1. the reaction SiH3CH3* → CH3* + SiH3* on Ni/Si-terminated NiSi(111) precovered with 2.6 PF3 per nm², 1.16 nm² cell: harmonic transition-state theory on optB88-vdW//rev-vdW-DF2 (remark: the same calculation in rev-vdW-DF2 missed its lab check on clean surfaces' barriers) log10(kf/s⁻¹) at 200 °C -4.9, log10(kf/s⁻¹) at 300 °C -2.0, log10(kf/s⁻¹) at 400 °C 0.0, log10 of the reverse reaction rate per site in s⁻¹ at unit coverages and 300 °C -12.0, log10 of the reactive sticking probability at 300 °C, assuming no blocking by the layer -13.8